[DD-PBE0 on HSE06 geometries] baddeleyite (zirconium oxide), Si_Zr–Mg_Zr complex, charge -1, spin 1/2, about C1 symmetry, nucleus: Zr with 7 O at 2.04 to 2.30 Å, 2.15 Å from the atom with the most spin (remark: this charge is never the stable one; the isotropic part is numerically unsure by about 3 MHz; the isotropic part lacks core polarization): isotropic ⁹¹Zr HFCC = 8.41 MHz